Cu5Ni2Pt(100) (I4/mmm) (9.0 Å film) was studied in DFT-HSE06 (remark: doubtful), where its electronic density of states near the Fermi level (within about 0.2 eV) equals 0.300 states/eV per atom.